According to r2SCAN, In for Si in plane 3 (site 1, with 3 Ge and 1 Si as neighbours) at a contact of amorphous Ti0.50(Si,Ge)0.50 on Si0.5Ge0.5, sample 4 has a dopant-induced volume change of 3.55 Å^3, an energy remaining after the dopant is removed of 0.0011 eV and an absolute residual ΔV after dopant removal of 0.63 Å^3. According to r2SCAN, S_Ge at the a-Ti₀.₆₂(Si,Ge)0.38/Si₀.₅Ge₀.₅ interface (layer 3, site 3, neighbors: 1 Ti + 1 Ge + 2 Si, sample 3) has a dopant-induced volume change of -2.65 Å^3, an energy remaining after the dopant is removed of 0.00026 eV and an absolute residual ΔV after dopant removal of 0.16 Å^3. According to r2SCAN, the S-on-Si defect in atomic layer 2 (site 1, next to 4 Si atoms) of the Si/amorphous Ti₀.₅₀Si₀.₅₀ junction, sample 23 has a dopant-induced volume change of 0.369 Å^3, an energy remaining after the dopant is removed of 0.00024 eV and an absolute residual ΔV after dopant removal of 0.013 Å^3. At the r2SCAN level, tin replacing silicon at site 4 (surrounded by 2 Ti and 4 Si) in atomic plane 2 of sample 9 of an amorphous Ti₀.₅₀Si₀.₅₀ contact on silicon shows a dopant-induced volume change of 7.26 Å^3, an energy remaining after the dopant is removed of 0.25 eV and an absolute residual ΔV after dopant removal of 3.4 Å^3. At the r2SCAN level, gallium replacing silicon at site 4 (surrounded by 1 Ti and 4 Si) in atomic plane 2 of sample 19 of an amorphous Ti₀.₅₀Si₀.₅₀ contact on silicon shows a dopant-induced volume change of 1.06 Å^3, an energy remaining after the dopant is removed of 0.0011 eV and an absolute residual ΔV after dopant removal of 0.16 Å^3. According to r2SCAN, selenium replacing silicon at site 1 (surrounded by 1 Ge and 3 Si) in atomic layer 4 of sample 4 of an amorphous Ti₀.₃₃(Si,Ge)0.67 contact on Si₀.₅Ge₀.₅ has a dopant-induced volume change of 9.28 Å^3, an energy remaining after the dopant is removed of 0.00089 eV and an absolute residual ΔV after dopant removal of 0.16 Å^3. According to r2SCAN, B_Si in the film at the a-Ti₀.₃₃(Si,Ge)0.67/Si₀.₅Ge₀.₅ interface (sample 2, site 2, neighbors: 2 Ti, 1 Ge, 2 Si) has a dopant-induced volume change of -8.53 Å^3, an energy remaining after the dopant is removed of -0.00084 eV and an absolute residual ΔV after dopant removal of 0.099 Å^3. According to r2SCAN, Se for Si in plane 1 (site 3, with 4 Ti and 2 Si as neighbours) at a contact of amorphous Ti0.50Si0.50 on Si, sample 14 has a dopant-induced volume change of 3.44 Å^3, an energy remaining after the dopant is removed of 0.00078 eV and an absolute residual ΔV after dopant removal of 0.21 Å^3. At the r2SCAN level, As for Si in plane 4 (site 1, with 4 Si as neighbours) at a contact of amorphous Ti0.50Si0.50 on Si, sample 3 shows a dopant-induced volume change of 5.42 Å^3, an energy remaining after the dopant is removed of 0.0018 eV and an absolute residual ΔV after dopant removal of 0.081 Å^3. According to r2SCAN, gallium replacing silicon at site 1 (surrounded by 1 Ge and 3 Si) in atomic layer 3 of sample 13 of an amorphous Ti₀.₅₀(Si,Ge)0.50 contact on Si₀.₅Ge₀.₅ has a dopant-induced volume change of 0.0320 Å^3, an energy remaining after the dopant is removed of 0.0010 eV and an absolute residual ΔV after dopant removal of 0.13 Å^3. According to r2SCAN, the Ga impurity occupying Ge site 7 in the amorphous Ti₀.₅₀Ge₀.₅₀ contact film on Ge (sample 1, neighbouring atoms: 7 Ti and 1 Ge) has a dopant-induced volume change of 2.03 Å^3, an energy remaining after the dopant is removed of 0.00015 eV and an absolute residual ΔV after dopant removal of 0.20 Å^3.